First-principles data

| compound | symmetry | system | method | remark | result |
|---|---|---|---|---|---|
| RuIr₃ | Pm3̄m | - | hybrid DFT (HSE06) | - | density of states within about 0.4 eV of the Fermi level 0.671 states/eV per atom |
| In₄AlN₃P₂ | R3m | C atom occupying a N lattice site (CN) (next to 4 In), 11.1% C substitution | DFT-PBEsol | - | density of states within about 0.4 eV of the Fermi level 0.099 states/eV per atom |
| Pd₆S | P3̄1c | neutral Pd on the S site (PdS), supercell of 42 atoms | r2SCAN+SOC | - | density of states within about 0.4 eV of the Fermi level 0.723 states/eV per atom |
| Sc₂InN | R3̄m | neutral Sc vacancy (VSc), supercell of 28 atoms | DFT (r2SCAN) | - | density of states within about 0.4 eV of the Fermi level 0.476 states/eV per atom |
| In₄Se₃S₂ | C2/m | - | hybrid DFT (HSE06) | - | density of states within about 0.4 eV of the Fermi level 0.209 states/eV per atom |
| V₃AsN | Cmcm | - | hybrid DFT (HSE06) | - | density of states within about 0.4 eV of the Fermi level 0.516 states/eV per atom |
| VTa₄NbC₆ | P3m1 | Ti atom occupying a vanadium lattice site (Ti_{V}), 1/4 substitution | hybrid DFT (HSE06) | - | density of states within about 0.4 eV of the Fermi level 0.259 states/eV per atom |
| SnGe4 | C2/m | Sb substituting for Sn, 1 in 6 | rSCAN | - | density of states within about 0.4 eV of the Fermi level 0.201 states/eV per atom |
| La₆CoRhC₈ | P1̄ | - | DFT (r2SCAN) | - | density of states within about 0.4 eV of the Fermi level 0.329 states/eV per atom |
| La2AsTe | P4/mmm | neutral Te-on-As antisite, 32-atom cell | hybrid DFT (HSE06) | doubtful | density of states within about 0.4 eV of the Fermi level 0.413 states/eV per atom |
| Mo4AlGeC2 | P-6m2 | Pb substituting for Ge, 1 in 4 | r2SCAN-L | - | density of states within about 0.4 eV of the Fermi level 0.607 states/eV per atom |
| TaIrSi | Pnma | neutral Ta-on-Ir antisite, 24-atom cell | BLYP | - | density of states within about 0.4 eV of the Fermi level 0.422 states/eV per atom |
| ZrAuInSn | Pmmm | - | hybrid DFT (HSE06) | - | density of states within about 0.4 eV of the Fermi level 0.339 states/eV per atom |
| ZrBi | P2₁3 | - | DFT (LDA) | - | density of states within about 0.4 eV of the Fermi level 0.530 states/eV per atom |
| Ca₄Zn₂N₂BiSb | I4/mmm | - | TM | - | density of states within about 0.4 eV of the Fermi level 0.123 states/eV per atom; energy of mixing from Ca2ZnNSb and Ca2ZnNBi in the P4/mmm structure 0.793 meV/atom |
| Ta₁₀Nb₂Ru₃ | Cm | - | DFT (r2SCAN) | - | density of states within about 0.4 eV of the Fermi level 0.612 states/eV per atom; energy of mixing from Nb4Ru and Ta4Ru in the R-3m structure -16.81 meV/atom |